Relaxed structures from a DFT study of these cases:
- an As vacancy with added 2 H near the interface of Al2O3 on As-terminated GaAs(001)
- an As vacancy near the interface of Al2O3 on As-terminated GaAs(001)

They can include metastable forms and reference structures, such as a clean host or a free molecule. Learned potentials proposed many of the starting structures, and made any amorphous part.

A periodic cell (Al56As55Ga48H6O78, charge +1), relaxed in r2SCAN:
243
Lattice="11.3358 0 0 0 11.3358 0 -0.0883 -0.3394 31.3893" pbc="T T T"
As 9.629 3.457 0.038
As 3.64 3.517 0.259
As 1.13 6.528 0.264
As 7.545 7.301 0.31
As 0.885 0.405 0.368
H 0.062 5.474 0.507
As 10.34 10.023 0.564
As 4.858 10.151 0.739
As 6.569 0.584 0.917
Ga 8.585 5.278 1.382
Ga 11.172 2.516 1.607
Ga 5.386 2.676 1.741
Ga 2.712 5.269 1.677
Ga 0.046 8.073 1.802
Ga 5.903 8.18 1.87
Ga 2.76 11.025 1.877
Ga 8.583 10.943 2.073
As 7.074 3.978 2.987
As 4.237 6.745 3.033
As 1.318 3.856 3.139
As 9.844 6.684 3.106
As 1.445 9.492 3.241
As 4.126 1.173 3.273
As 9.939 1.171 3.283
As 7.146 9.545 3.442
Ga 5.649 5.336 4.471
Ga 11.273 5.305 4.537
Ga 8.412 2.585 4.553
Ga 2.872 8.081 4.597
Ga 0.004 10.982 4.611
Ga 5.605 11.048 4.643
Ga 2.712 2.554 4.662
Ga 8.554 8.052 4.696
As 7.047 1.137 6.004
As 9.848 3.943 6.008
As 4.221 3.967 5.976
As 1.391 6.699 5.978
As 7.022 6.697 6.019
As 4.211 9.576 6.017
As 9.935 9.564 6.035
As 1.369 1.071 6.058
Ga 5.615 2.542 7.398
Ga 11.259 2.499 7.412
Ga 2.802 5.335 7.424
Ga 8.443 5.325 7.442
Ga 0.019 8.146 7.408
Ga 5.641 8.171 7.41
Ga 2.8 10.994 7.446
Ga 8.475 11.015 7.391
As 4.222 1.112 8.826
As 9.866 1.089 8.847
As 1.362 3.909 8.825
As 4.207 6.777 8.836
As 9.887 6.765 8.812
As 7.057 9.6 8.816
As 7.022 3.921 8.854
As 1.386 9.567 8.852
Ga 2.782 2.504 10.242
Ga 8.448 2.515 10.248
Ga 11.27 5.331 10.22
Ga 5.616 5.364 10.239
Ga 8.486 8.19 10.221
Ga 5.65 11.036 10.222
Ga 11.287 10.983 10.236
Ga 2.806 8.179 10.268
As 1.369 1.061 11.637
As 4.189 3.968 11.649
As 1.354 6.735 11.645
As 7.069 6.771 11.645
As 4.221 9.641 11.642
As 7.067 1.093 11.678
As 9.822 3.972 11.665
As 9.854 9.595 11.684
Ga 11.229 2.478 12.963
Ga 5.643 2.564 13.009
Ga 11.269 8.135 13.043
Ga 5.686 8.242 12.984
Ga 2.732 5.331 13.091
Ga 8.413 5.38 13.145
Ga 2.808 11.029 13.092
Ga 8.486 11.041 13.136
As 4.235 1.207 14.428
As 1.3 3.805 14.414
As 4.229 6.893 14.403
As 1.363 9.528 14.438
As 9.931 1.135 14.506
As 6.98 9.618 14.539
As 7.029 3.896 14.576
As 9.905 6.743 14.596
Ga 5.179 5.062 15.619
Ga 8.783 8.563 15.779
Ga 5.631 -0.14 15.9
Ga 2.748 2.485 15.921
Ga 11.191 5.075 15.921
Ga 2.818 8.232 15.919
Ga 0.127 11.048 15.877
Ga 8.475 2.441 16.043
As 1.901 6.111 16.972
As 3.715 10.231 17.183
As 9.564 10.297 17.172
As 1.874 0.635 17.384
As 3.677 4.372 17.364
As 6.989 1.1 17.518
As 9.974 3.686 17.469
H 5.89 2.189 17.642
H 6.42 8.076 18.104
H 1.502 6.35 18.405
H 7.21 6.003 18.545
Al 8.593 5.171 18.78
Al 10.023 9.842 19.449
Al 6.429 7.445 19.569
Al 4.249 10.298 19.569
O 9.757 6.062 19.729
O 10.889 8.325 19.933
O 5.333 0.34 20.131
O 8.39 10.153 20.119
O 2.229 7.494 20.231
O 5.054 8.836 20.171
O 2.555 10.344 20.192
O 2.734 1.977 20.317
O 8.229 4.279 20.315
O 5.114 6.307 20.275
Al 7.248 0.118 20.394
Al 1.183 9.068 20.404
O 0.052 10.651 20.417
Al 1.469 0.567 20.476
O 5.482 3.28 20.5
O 8.232 1.589 20.631
O 0.258 1.96 20.642
Al 4.448 1.83 20.651
O 0.38 4.624 20.671
Al 3.956 7.583 20.691
O 7.771 7.725 20.712
O 2.868 4.678 20.79
Al 1.579 5.908 20.828
Al 7.223 3.048 20.938
Al 9.602 7.393 20.921
Al 1.556 3.266 20.986
Al 9.927 4.727 21.011
Al 4.627 4.801 21.136
Al 9.988 1.641 21.339
Al 7.864 9.179 21.832
O 9.602 8.88 22.133
O 9.727 3.23 22.158
O 9.766 6.051 22.209
O 1.058 9.039 22.18
O 7.213 10.87 22.17
O 1.76 0.605 22.329
O 4.417 1.652 22.415
O 3.756 7.715 22.428
Al 10.923 10.093 22.431
O 10.132 0.368 22.529
O 1.345 6.366 22.541
O 6.994 2.843 22.707
O 4.87 4.914 22.818
O 1.515 3.434 22.923
Al 2.089 7.916 23.046
O 4.181 10.219 23.006
Al 3.381 0.333 23.051
O 6.721 8.461 23.134
Al 4.98 8.76 23.22
Al 8.592 3.011 23.498
Al 1.367 1.797 23.63
Al 5.539 2.306 23.598
Al 1.341 5.056 23.739
Al 7.575 0.12 23.811
Al 9.564 5.902 23.931
O 11.232 10.308 24.216
O 8.641 1.487 24.297
O 8.529 4.477 24.41
O 6.048 0.78 24.45
O 2.765 1.094 24.532
O 8.779 7.364 24.469
Al 10.081 0.378 24.606
Al 4.652 5.085 24.552
O 2.766 5.614 24.628
O 8.711 10.35 24.61
O -0.022 1.785 24.655
O 11.125 5.35 24.676
O 2.115 8.535 24.697
Al 6.806 7.618 24.802
O 4.961 3.309 24.87
O 4.994 8.189 24.902
O 6.339 5.912 25.071
Al 9.158 8.83 25.391
Al 0.812 9.534 25.451
Al 3.591 8.881 25.779
Al 7.535 4.871 25.873
O 4.205 10.509 26.035
Al 5.603 0.229 26.088
Al 2.834 0.53 26.234
O 7.592 8.481 26.275
O 10.765 8.707 26.315
Al 2.762 5.965 26.416
O 10.304 0.497 26.535
Al -0.004 1.971 26.45
O 4.195 4.994 26.474
Al 10.842 5.105 26.508
O 1.787 10.458 26.495
O 9.021 5.622 26.633
Al 4.761 3.341 26.678
O 4.49 1.473 26.827
O 1.741 1.929 26.819
O 6.579 3.767 26.942
O 7.01 -0.045 26.975
O 10.609 3.456 26.995
O 1.158 5.572 26.993
O 3.203 7.631 26.968
Al 7.711 8.383 28.003
Al 11.129 8.653 28.133
Al 10.34 0.286 28.304
O 3.78 3.122 28.414
Al 8.854 5.653 28.414
O 7.427 6.716 28.499
Al 1.771 2.366 28.571
O 9.412 8.568 28.63
Al 6.965 0.102 28.69
O 11.233 1.749 28.708
Al 6.83 3.544 28.726
O 10.569 5.502 28.697
O 1.068 7.598 28.689
O 0.178 10.304 28.716
Al 4.467 1.378 28.751
Al 2.98 7.687 28.764
O 8.491 4.013 28.877
Al 1.065 5.719 28.923
O 5.154 -0.26 29.004
O 2.681 0.869 29.048
O 6.26 1.901 28.993
O 8.817 -0.014 29.148
Al 10.56 3.52 29.065
O 2.936 5.87 29.062
O 1.082 3.877 29.171
O 4.853 7.769 29.297
O 7.117 9.504 29.258
O 5.683 4.833 29.387
O 2.957 9.409 29.374
Al 1.764 10.726 29.533
Al 3.93 4.464 29.618
Al 6.115 6.545 29.742
Al 4.769 9.525 29.743
Al 8.815 9.689 29.978
H 6.859 0.417 30.851

A periodic cell (Al56As55Ga48H6O78, charge +1), relaxed in r2SCAN:
243
Lattice="11.3358 0 0 0 11.3358 0 -0.0883 -0.3394 31.3893" pbc="T T T"
As 9.618 3.472 0.062
As 3.627 3.514 0.291
As 1.118 6.527 0.28
As 7.548 7.332 0.308
As 0.875 0.426 0.386
H 0.057 5.477 0.559
As 10.339 10.043 0.566
As 4.865 10.175 0.739
As 6.58 0.607 0.905
Ga 8.594 5.31 1.398
Ga 11.175 2.552 1.63
Ga 5.4 2.695 1.75
Ga 2.722 5.293 1.693
Ga 0.057 8.093 1.811
Ga 5.913 8.21 1.878
Ga 2.772 11.05 1.883
Ga 8.592 10.972 2.077
As 7.088 4.005 2.991
As 4.255 6.77 3.037
As 9.857 6.712 3.117
As 1.333 3.882 3.154
As 1.461 9.515 3.242
As 4.145 1.194 3.279
As 9.954 1.193 3.291
As 7.162 9.572 3.446
Ga 11.294 5.336 4.548
Ga 5.672 5.365 4.479
Ga 8.435 2.617 4.559
Ga 2.896 8.11 4.601
Ga 0.028 11.009 4.617
Ga 5.629 11.077 4.649
Ga 2.738 2.581 4.67
Ga 8.574 8.085 4.704
As 7.076 1.167 6.004
As 4.25 3.995 5.979
As 9.878 3.97 6.013
As 1.421 6.728 5.981
As 7.051 6.725 6.023
As 4.239 9.603 6.019
As 9.963 9.592 6.038
As 1.398 1.097 6.061
Ga 11.298 2.531 7.418
Ga 5.653 2.575 7.402
Ga 2.838 5.369 7.427
Ga 8.482 5.358 7.446
Ga 0.055 8.178 7.411
Ga 5.676 8.204 7.413
Ga 2.837 11.025 7.449
Ga 8.511 11.051 7.393
As 4.266 1.141 8.824
As 9.905 1.12 8.847
As 1.408 3.94 8.826
As 4.247 6.809 8.835
As 9.932 6.794 8.812
As 7.098 9.633 8.812
As 7.067 3.953 8.852
As 1.428 9.596 8.85
Ga 2.84 2.541 10.242
Ga -0.012 5.366 10.224
Ga 5.67 5.405 10.236
Ga 8.534 8.226 10.215
Ga -0.003 11.015 10.233
Ga 5.7 11.071 10.224
Ga 8.496 2.553 10.252
Ga 2.85 8.213 10.27
As 1.421 1.094 11.62
As 4.26 4.003 11.643
As 7.121 6.817 11.639
As 4.274 9.671 11.638
As 7.12 1.126 11.676
As 9.874 4.012 11.663
As 1.415 6.765 11.65
As 9.91 9.619 11.679
Ga 11.296 2.519 12.948
Ga 5.717 2.61 13.018
Ga -0.012 8.162 13.047
Ga 5.739 8.28 12.991
Ga 2.822 5.373 13.09
Ga 8.469 5.431 13.141
Ga 2.86 11.067 13.075
Ga 8.55 11.075 13.124
As 4.277 1.254 14.403
As 1.382 3.85 14.38
As 4.324 6.912 14.428
As 1.431 9.555 14.423
As 10.001 1.167 14.478
As 7.041 9.663 14.537
As 7.12 3.941 14.569
As 9.964 6.776 14.61
Ga 5.317 5.108 15.69
Ga 8.843 8.607 15.779
Ga 0.204 11.093 15.844
Ga 5.71 -0.049 15.866
Ga 2.814 2.547 15.911
Ga 11.278 5.087 15.905
Ga 2.889 8.264 15.906
Ga 8.603 2.512 16.035
As 1.975 6.143 16.957
As 3.782 10.288 17.138
As 9.639 10.371 17.147
As 1.923 0.684 17.358
H 5.919 2.364 17.444
As 3.743 4.401 17.374
As 7.006 1.262 17.462
As 10.215 3.625 17.471
H 7.308 5.547 17.77
H 7.038 7.895 18.215
H 1.555 6.376 18.39
Al 8.604 5.095 18.588
Al 10.006 9.797 19.402
Al 4.23 10.307 19.523
O 9.537 6.135 19.686
Al 6.95 8.463 19.673
O 8.067 9.984 19.76
O 10.898 8.293 19.915
O 8.274 4.135 20.121
O 5.166 8.88 20.099
O 2.541 10.328 20.137
O 5.344 0.293 20.164
O 2.318 7.493 20.238
O 2.706 1.936 20.267
Al 1.452 0.556 20.415
O 5.471 3.203 20.44
O 5.058 6.156 20.447
Al 1.218 9.025 20.372
O 0.012 10.639 20.404
Al 7.204 -0.003 20.518
O 8.229 1.448 20.64
Al 4.419 1.788 20.61
O 0.234 1.951 20.588
O 0.344 4.661 20.573
Al 4.112 7.53 20.682
Al 7.228 2.97 20.808
O 2.817 4.58 20.8
Al 1.616 5.893 20.772
Al 1.504 3.257 20.921
Al 9.874 4.743 20.895
Al 9.602 7.413 20.953
Al 4.58 4.68 21.145
O 7.787 7.823 21.086
Al 9.978 1.652 21.311
O 9.697 3.246 22.098
O 9.713 8.971 22.109
O 1.111 9.052 22.145
O 9.785 6.028 22.159
O 7.313 10.719 22.228
O 1.726 0.569 22.294
O 4.356 1.677 22.374
O 3.791 7.722 22.439
Al 11.03 10.168 22.388
O 10.18 0.416 22.532
O 1.355 6.339 22.493
Al 7.979 9.007 22.462
O 7.001 2.843 22.599
O 1.444 3.409 22.87
O 4.816 4.446 22.883
Al 3.369 0.365 23.044
Al 2.089 7.886 23.002
O 4.17 10.249 22.982
Al 5.411 2.624 23.439
Al 8.557 3.031 23.435
Al 4.87 8.783 23.36
O 6.613 8.463 23.477
Al 1.304 1.777 23.576
Al 1.303 5.025 23.685
Al 7.499 0.195 23.828
Al 9.569 5.905 23.885
O 11.228 10.335 24.205
O 8.628 1.508 24.265
O 5.989 0.896 24.376
O 8.468 4.504 24.362
O 8.946 7.449 24.353
Al 10.061 0.389 24.543
O 2.694 1.1 24.512
O 8.643 10.314 24.538
O -0.056 1.798 24.64
Al 4.55 4.996 24.614
O 11.106 5.305 24.645
O 2.737 5.561 24.602
O 2.001 8.436 24.675
O 4.941 3.274 24.982
O 4.75 8.188 25.038
O 6.237 5.898 25.099
Al 6.467 7.646 25.077
Al 9.107 8.818 25.401
Al 0.734 9.471 25.417
Al 7.493 4.856 25.853
Al 3.349 9.012 25.89
Al 5.574 0.335 26.009
O 4.21 10.57 25.963
Al 2.827 0.522 26.201
O 7.559 8.408 26.316
O 10.702 8.733 26.346
Al -0.045 1.958 26.424
Al 2.699 6.005 26.396
O 1.895 10.283 26.411
O 10.285 0.471 26.509
O 4.112 5.002 26.509
Al 10.813 5.086 26.473
O 8.983 5.612 26.608
O 1.684 1.83 26.842
Al 4.714 3.355 26.755
O 6.966 -0.017 26.913
O 4.437 1.485 26.853
O 10.585 3.444 26.974
O 6.545 3.802 26.978
O 1.107 5.589 26.985
O 3.096 7.652 27.016
Al 7.704 8.345 28.06
Al 11.1 8.651 28.162
Al 10.311 0.273 28.286
O 3.749 3.118 28.443
Al 8.823 5.612 28.396
O 7.401 6.678 28.514
Al 6.925 0.092 28.637
Al 1.706 2.325 28.587
O 11.175 1.741 28.72
Al 6.804 3.53 28.749
O 10.529 5.48 28.702
O 1.015 7.584 28.735
O 9.387 8.567 28.666
O 0.186 10.313 28.687
Al 4.428 1.36 28.758
Al 2.933 7.667 28.809
O 8.478 3.972 28.873
Al 1.023 5.702 28.93
O 5.123 -0.28 28.981
O 6.228 1.885 28.982
O 8.779 -0.028 29.114
O 2.648 0.856 29.083
Al 10.518 3.51 29.084
O 2.891 5.857 29.101
O 1.044 3.858 29.16
O 7.08 9.501 29.25
O 4.827 7.749 29.312
O 5.655 4.816 29.421
O 2.93 9.395 29.404
Al 1.741 10.715 29.586
Al 3.891 4.454 29.652
Al 4.754 9.513 29.748
Al 6.088 6.526 29.773
Al 8.773 9.703 30.005
H 6.857 0.434 30.836

A periodic cell (Al56As55Ga48H6O78, charge +1), relaxed in r2SCAN:
243
Lattice="11.3358 0 0 0 11.3358 0 -0.0883 -0.3394 31.3893" pbc="T T T"
As 9.632 3.468 0.039
As 3.646 3.519 0.263
As 1.123 6.522 0.264
As 7.558 7.311 0.305
As 0.881 0.405 0.38
H 0.057 5.466 0.506
As 10.337 10.023 0.546
As 4.869 10.152 0.738
As 6.578 0.586 0.92
Ga 8.586 5.277 1.388
Ga 11.171 2.513 1.612
Ga 5.392 2.673 1.75
Ga 2.711 5.264 1.685
Ga 0.046 8.064 1.803
Ga 5.911 8.172 1.869
Ga 2.769 11.015 1.88
Ga 8.589 10.932 2.077
As 7.088 3.964 2.995
As 4.25 6.729 3.037
As 1.327 3.839 3.147
As 9.853 6.669 3.111
As 1.456 9.475 3.24
As 4.139 1.158 3.279
As 9.952 1.155 3.289
As 7.158 9.527 3.447
Ga 5.662 5.314 4.482
Ga 11.282 5.283 4.547
Ga 8.423 2.561 4.565
Ga 2.883 8.058 4.602
Ga 0.018 10.959 4.619
Ga 2.724 2.532 4.672
Ga 8.565 8.028 4.706
Ga 5.618 11.026 4.652
As 7.068 1.103 6.015
As 4.245 3.933 5.986
As 9.868 3.911 6.02
As 1.412 6.667 5.986
As 7.047 6.66 6.031
As 4.231 9.543 6.025
As 9.958 9.53 6.043
As 1.392 1.036 6.068
Ga 5.637 2.502 7.416
Ga 11.28 2.459 7.423
Ga 2.826 5.298 7.434
Ga 0.041 8.107 7.423
Ga 5.668 8.133 7.419
Ga 8.498 10.973 7.403
Ga 8.464 5.28 7.465
Ga 2.823 10.953 7.462
As 4.255 1.059 8.844
As 1.394 3.861 8.831
As 4.249 6.726 8.842
As 9.914 6.719 8.829
As 7.087 9.552 8.831
As 9.897 1.036 8.857
As 7.057 3.859 8.882
As 1.42 9.515 8.871
Ga 11.301 5.275 10.229
Ga 8.512 8.137 10.246
Ga 5.689 10.985 10.248
Ga 2.81 2.448 10.252
Ga 8.478 2.433 10.282
Ga 5.654 5.312 10.257
Ga 2.857 8.122 10.279
Ga -0.024 10.927 10.253
As 1.409 6.67 11.638
As 1.405 0.996 11.651
As 7.124 0.99 11.736
As 4.231 3.898 11.659
As 9.863 3.899 11.674
As 7.104 6.71 11.671
As 9.885 9.541 11.71
As 4.275 9.575 11.667
Ga 11.257 2.399 12.982
Ga 5.692 2.492 13.016
Ga -0.006 8.077 13.021
Ga 5.751 8.197 13.036
Ga 2.764 5.252 13.094
Ga 2.857 10.968 13.101
Ga 8.479 5.32 13.156
Ga 8.512 10.905 13.252
As 4.307 1.122 14.448
As 1.358 3.704 14.429
As 4.257 6.819 14.398
As 1.402 9.473 14.433
As 10.008 6.686 14.533
As 9.968 1.072 14.554
As 7.072 3.831 14.583
As 7.093 9.4 14.687
Ga 5.212 4.992 15.608
Ga 2.813 2.397 15.938
Ga 11.22 5.008 15.861
Ga 2.831 8.149 15.903
Ga 0.145 10.951 15.898
Ga 5.701 11.058 15.886
Ga 8.507 2.395 16.079
Ga 8.793 8.101 16.109
As 1.925 6.035 16.967
As 9.606 10.121 17.136
H 8.365 6.862 17.189
As 3.741 10.15 17.157
As 1.909 0.558 17.389
As 3.721 4.319 17.372
As 7.037 0.986 17.526
As 9.914 3.775 17.49
H 5.931 2.064 17.681
H 1.516 6.272 18.404
Al 8.57 5.486 18.586
H 6.954 6.491 18.682
Al 10.07 9.874 19.424
Al 4.284 10.248 19.517
O 9.675 6.238 19.703
Al 6.415 7.31 19.98
O 10.93 8.369 19.996
O 5.109 8.682 20.012
O 5.332 0.292 20.097
O 8.108 4.465 20.137
O 8.45 10.18 20.138
O 2.235 7.514 20.232
O 2.618 10.326 20.186
Al 7.293 0.16 20.308
O 2.728 2.016 20.259
Al 1.494 0.608 20.419
O 5.453 3.266 20.416
Al 1.219 9.113 20.413
O 0.101 10.692 20.402
O 8.244 1.667 20.529
Al 4.444 1.794 20.58
O 0.254 2.001 20.574
O 0.317 4.685 20.589
O 5.093 6.245 20.562
Al 3.922 7.57 20.741
Al 7.233 3.136 20.802
O 2.808 4.704 20.784
Al 1.521 5.948 20.793
Al 1.504 3.307 20.927
Al 9.842 4.83 20.887
O 7.778 7.809 20.906
Al 9.633 7.502 20.99
Al 4.542 4.672 21.174
Al 9.977 1.717 21.264
Al 7.908 9.309 21.945
O 9.657 3.33 22.022
O 7.232 10.983 22.133
O 9.759 6.1 22.182
O 9.649 8.974 22.195
O 1.09 9.102 22.187
O 1.764 0.655 22.284
O 4.394 1.725 22.349
Al 10.979 10.201 22.407
O 10.162 0.47 22.482
O 1.324 6.401 22.514
O 3.759 7.764 22.468
O 6.996 2.949 22.582
O 1.459 3.48 22.871
O 4.811 4.524 22.878
O 4.164 10.291 22.918
Al 3.397 0.422 23.03
Al 2.067 7.942 23.051
O 6.679 8.592 23.206
Al 4.932 8.86 23.302
Al 8.559 3.11 23.402
Al 5.441 2.636 23.457
Al 1.336 1.838 23.577
Al 1.3 5.09 23.713
Al 7.519 0.278 23.774
Al 9.537 5.973 23.911
O 8.644 1.601 24.228
O 11.243 10.42 24.201
O 6.014 0.978 24.374
O 8.484 4.552 24.36
O 2.733 1.165 24.5
O 8.748 7.433 24.457
Al 10.056 0.467 24.556
O -0.038 1.867 24.624
Al 4.592 5.079 24.612
O 2.753 5.639 24.593
O 8.672 10.457 24.558
O 11.097 5.405 24.66
O 2.053 8.525 24.697
Al 6.727 7.7 24.844
O 4.957 3.344 24.968
O 6.277 5.963 25.022
O 4.914 8.27 24.961
Al 9.11 8.925 25.351
Al 0.779 9.576 25.42
Al 7.496 4.921 25.841
Al 3.477 9.041 25.839
O 4.252 10.633 25.934
Al 5.614 0.401 26.009
Al 2.861 0.588 26.196
O 7.565 8.558 26.271
O 10.725 8.793 26.29
Al -0.015 2.029 26.412
Al 2.731 6.063 26.39
O 1.924 10.383 26.423
O 10.307 0.551 26.501
O 4.147 5.068 26.493
Al 10.82 5.16 26.504
O 8.984 5.657 26.607
Al 4.732 3.414 26.743
O 4.462 1.544 26.85
O 1.716 1.917 26.82
O 6.996 0.088 26.932
O 10.604 3.505 26.977
O 6.558 3.863 26.97
O 1.14 5.641 26.971
O 3.167 7.709 26.983
Al 7.704 8.427 27.998
Al 11.114 8.705 28.116
Al 10.332 0.339 28.274
O 3.754 3.18 28.43
Al 8.831 5.69 28.39
O 7.41 6.76 28.485
Al 1.738 2.396 28.571
O 9.402 8.622 28.618
Al 6.946 0.164 28.651
O 11.21 1.797 28.71
Al 6.821 3.596 28.744
O 10.55 5.554 28.653
O 1.043 7.648 28.694
O 0.194 10.364 28.662
Al 4.446 1.423 28.762
Al 2.966 7.732 28.776
O 8.491 4.053 28.882
Al 1.048 5.767 28.915
O 5.144 -0.215 28.994
O 6.241 1.956 28.996
O 8.807 0.035 29.113
O 2.662 0.914 29.064
Al 10.539 3.56 29.062
O 1.06 3.924 29.148
O 2.915 5.921 29.085
O 7.105 9.559 29.233
O 4.847 7.81 29.296
O 5.665 4.879 29.401
O 2.952 9.455 29.378
Al 3.908 4.513 29.644
Al 1.755 10.767 29.55
Al 6.107 6.588 29.745
Al 4.77 9.569 29.739
Al 8.802 9.75 29.962
H 6.869 0.413 30.853

A periodic cell (Al56As55Ga48H6O78, charge +1), relaxed in r2SCAN:
243
Lattice="11.3358 0 0 0 11.3358 0 -0.0883 -0.3394 31.3893" pbc="T T T"
As 9.568 3.454 0.23
As 3.625 3.542 0.302
As 1.168 6.582 0.317
As 7.54 7.352 0.332
As 0.871 0.445 0.402
H 0.101 5.53 0.567
As 10.334 10.064 0.581
As 4.862 10.191 0.74
As 6.579 0.625 0.912
Ga 8.577 5.361 1.478
Ga 11.201 2.557 1.722
Ga 2.743 5.32 1.721
Ga 5.401 2.721 1.756
Ga 0.067 8.122 1.84
Ga 5.909 8.236 1.898
Ga 2.776 11.072 1.895
Ga 8.592 10.995 2.093
As 7.078 4.024 3.031
As 4.266 6.793 3.072
As 1.358 3.913 3.194
As 9.87 6.749 3.155
As 4.152 1.216 3.291
As 9.954 1.194 3.341
As 1.468 9.545 3.269
As 7.164 9.597 3.464
Ga 5.674 5.388 4.517
Ga 8.438 2.64 4.59
Ga 11.302 5.361 4.579
Ga 2.902 8.137 4.625
Ga 2.754 2.597 4.698
Ga 8.575 8.117 4.731
Ga 0.038 11.022 4.657
Ga 5.634 11.102 4.666
As 7.079 1.188 6.029
As 4.256 4.015 6.01
As 9.884 3.996 6.039
As 1.429 6.755 6.006
As 4.247 9.63 6.042
As 1.409 1.119 6.089
As 7.059 6.751 6.05
As 9.968 9.612 6.07
Ga 5.66 2.597 7.428
Ga 11.307 2.557 7.44
Ga 0.061 8.2 7.439
Ga 5.684 8.23 7.435
Ga 8.518 11.075 7.416
Ga 2.843 5.393 7.451
Ga 8.491 5.386 7.474
Ga 2.848 11.049 7.477
As 1.416 3.964 8.848
As 9.941 6.821 8.843
As 7.108 9.658 8.835
As 9.913 1.146 8.864
As 4.276 1.165 8.853
As 7.074 3.978 8.874
As 4.256 6.833 8.853
As 1.436 9.621 8.873
Ga -0.002 5.39 10.245
Ga 8.543 8.258 10.244
Ga 5.714 11.096 10.247
Ga 2.848 2.568 10.266
Ga 8.504 2.575 10.268
Ga 5.675 5.428 10.254
Ga 2.862 8.237 10.286
Ga 0.007 11.046 10.25
As 1.431 1.122 11.642
As 7.131 1.156 11.701
As 4.267 4.029 11.669
As 9.882 4.031 11.674
As 1.433 6.785 11.664
As 7.126 6.838 11.653
As 4.286 9.695 11.651
As 9.917 9.665 11.701
Ga -0.035 2.546 12.966
Ga 5.724 2.635 13.043
Ga 0.007 8.197 13.036
Ga 5.746 8.302 13.004
Ga 2.832 5.397 13.12
Ga 8.469 5.44 13.144
Ga 2.883 11.098 13.086
Ga 8.561 11.12 13.164
As 4.293 1.278 14.434
As 1.386 3.864 14.406
As 1.461 9.576 14.412
As 10.023 1.218 14.526
As 4.342 6.931 14.452
As 7.048 9.683 14.541
As 7.127 3.963 14.6
As 9.973 6.803 14.567
Ga 5.326 5.129 15.734
Ga 8.87 8.622 15.742
Ga 0.234 11.096 15.835
Ga 5.723 -0.045 15.888
Ga 2.811 2.552 15.944
Ga -0.045 5.168 15.879
Ga 2.924 8.313 15.911
Ga 8.613 2.555 16.091
As 1.977 6.196 16.948
As 9.691 10.333 17.115
As 3.812 10.294 17.167
As 1.946 0.666 17.376
As 3.715 4.432 17.391
As 7.058 1.224 17.492
H 5.959 2.315 17.537
As 10.172 3.824 17.515
H 6.921 5.007 17.916
H 6.372 7.693 18.245
H 1.509 6.403 18.37
Al 8.387 5.109 18.564
O 8.5 6.656 19.414
Al 10.054 9.738 19.361
Al 4.276 10.217 19.561
Al 6.694 7.341 19.761
O 10.831 8.152 19.927
O 8.446 10.092 19.931
O 5.391 0.249 20.133
O 2.557 10.269 20.129
O 2.761 1.921 20.248
O 8.399 4.166 20.183
O 2.297 7.436 20.226
O 5.044 8.79 20.195
Al 1.501 0.479 20.397
O 5.53 3.207 20.431
O 5.231 6.206 20.448
Al 1.196 8.97 20.371
O 0.07 10.529 20.378
Al 7.306 -0.068 20.46
O 0.34 4.612 20.527
O 8.256 1.469 20.639
Al 4.489 1.745 20.578
O 0.261 1.887 20.588
Al 1.588 5.869 20.748
Al 4.043 7.505 20.724
Al 7.29 2.968 20.823
O 2.863 4.618 20.758
Al 1.567 3.199 20.881
Al 9.325 7.471 20.865
Al 9.958 4.494 21.026
Al 4.637 4.674 21.122
O 7.527 7.847 21.241
Al 9.997 1.52 21.298
O 9.694 5.98 21.956
O 9.612 8.857 22.143
O 1.08 8.963 22.145
O 9.771 3.119 22.17
O 7.26 10.778 22.232
O 1.799 0.541 22.257
O 4.416 1.651 22.35
Al 7.867 9.085 22.426
Al 10.954 10.013 22.378
O 10.165 0.286 22.503
O 1.336 6.281 22.461
O 3.769 7.601 22.484
O 7.037 2.863 22.612
O 1.486 3.369 22.812
O 4.834 4.471 22.86
Al 3.424 0.342 23.035
Al 2.06 7.819 23.027
O 4.103 10.167 23.017
Al 5.439 2.605 23.442
Al 4.849 8.721 23.37
Al 1.35 1.726 23.515
Al 8.579 2.984 23.484
Al 1.337 4.973 23.643
O 6.6 8.547 23.588
Al 9.566 5.906 23.741
Al 7.474 0.17 23.851
O 11.178 10.207 24.187
O 8.639 1.454 24.272
O 8.5 4.507 24.333
O 5.972 0.9 24.386
O 8.991 7.377 24.38
Al 10.053 0.294 24.499
O 2.73 1.097 24.492
O -0.029 1.666 24.531
O 11.105 5.295 24.495
O 8.624 10.283 24.543
Al 4.563 5.007 24.613
O 2.724 5.525 24.596
O 1.965 8.362 24.694
O 4.957 3.287 24.968
O 6.262 5.895 25.098
Al 6.437 7.651 25.128
O 4.7 8.115 25.052
Al 9.107 8.773 25.385
Al 0.708 9.41 25.423
Al 7.538 4.872 25.848
Al 3.322 8.983 25.889
Al 5.55 0.316 26.013
O 4.202 10.535 25.965
Al 2.817 0.498 26.183
Al -0.053 1.917 26.289
Al 10.805 5.03 26.292
O 7.572 8.371 26.339
Al 2.667 5.985 26.404
O 10.683 8.71 26.374
O 1.881 10.259 26.372
O 10.296 0.44 26.486
O 4.108 5.007 26.493
O 9.035 5.585 26.643
Al 4.731 3.361 26.749
O 10.582 3.403 26.681
O 4.411 1.473 26.829
O 1.635 1.772 26.839
O 6.949 -0.036 26.901
O 6.572 3.816 26.971
O 1.033 5.581 26.957
O 3.057 7.635 27.028
Al 7.726 8.312 28.084
Al 11.09 8.663 28.179
Al 10.283 0.3 28.269
O 3.824 3.129 28.421
Al 8.858 5.548 28.425
O 7.439 6.641 28.544
Al 6.905 0.082 28.624
Al 1.564 2.27 28.58
Al 4.407 1.368 28.74
Al 6.806 3.514 28.747
O 0.984 7.564 28.741
O 9.39 8.572 28.704
O 0.178 10.339 28.689
O 11.073 1.797 28.769
Al 2.906 7.648 28.819
O 8.488 3.912 28.921
O 10.511 5.404 28.923
Al 0.987 5.672 28.906
O 5.097 -0.284 28.974
O 6.227 1.866 28.962
O 8.756 -0.03 29.104
O 2.612 0.875 29.084
O 2.86 5.828 29.057
O 1.041 3.83 29.207
O 7.066 9.484 29.247
O 4.814 7.727 29.326
Al 10.494 3.527 29.398
O 5.665 4.812 29.432
O 2.914 9.385 29.409
Al 3.892 4.447 29.633
Al 1.733 10.715 29.601
Al 4.746 9.501 29.744
Al 6.099 6.515 29.787
Al 8.758 9.715 30.015
H 6.858 0.444 30.842
